compound	case	theory	remark	+2/0 CTL referenced to the 4H-SiC VBM [eV]
C vacancy near the interface of nitrided SiO2 on the polar faces of 4H-SiC	0.8 Å into the 4H-SiC from interface 2, the C face, (000-1), of 4H-SiC against nitrided SiO2, at a site bonded to 1 O + 3 Si	TASK	one site in one model; the defect moves or rebonds away from this site; the same calculation in HSE06 missed its lab check	0.56